DFT results

| compound | method | remark | r(Ru···C) of the scissile bond in the transition structure [Å] | magnitude of the imaginary frequency at the transition state in the rigid-slab approximation [1/cm] | q$_{Bader}$(ads) at the TS [e] | ZPE correction to E$_{a}$,fwd [eV] |
|---|---|---|---|---|---|---|
| dissociation of adsorbed Ru(C$_{6}$H$_{6}$) into Ru* and C$_{6}$H$_{6}$* on Ru(0001) | rev-vdW-DF2 | DFT didn't follow the whole path | 2.63 | 57 | -0.46 | -0.08 |